First-principles data

Within PBEsol, a Pb dopant on a Cu site in stannite Cu₂CoSnSe₄ (1-in-8 replacement) is found to have a ΔE_sub of 0.68 eV.